When monoclinic NbWMoSe<sub>6</sub> (Cm, monoclinic) is calculated with r²SCAN+D3(BJ), the mean atomic volume is 20.8 A^3/atom. When tetragonal Ti<sub>4</sub>CuAl (P4/mmm, tetragonal) is calculated with r2SCAN, the mean atomic volume is 16.0 A^3/atom.